Calculated properties

## high-pressure orthorhombic iron tetraphosphide(110) surface, film thickness 8.9 Å
r²SCAN+rVV10 results
electron affinity χ: 4.68 eV

## Ba₂AuN(112̄0) surface (R3̄m), film thickness 6.0 Å
HSE06 results
electron affinity χ: 2.20 eV

## KTaN₂(110) surface (I4̄2d), film thickness 6.1 Å
r2SCAN results
electron affinity χ: 2.48 eV

## Ga₂BiSbO₈(010) surface (Cmmm), film thickness 10.0 Å
HSE06 results
electron affinity χ: 6.79 eV

## RbK2P (Fm-3m), (110) surface, 11.2 Å film
HISS results
electron affinity χ: 1.72 eV

## ordered Rb₀.₅Li₀.₅Br(100) surface (Immm), film thickness 4.3 Å
PBEsol results
electron affinity χ: 1.73 eV

## cadmium orthosilicate (Cd₂SiO₄) (Fddd), (001) slab, film thickness 11.8 Å
HSE06 results
electron affinity χ: 4.78 eV

## LiUN₂(001) surface (I4₁/amd), film thickness 11.0 Å
r2SCAN results
electron affinity χ: 1.96 eV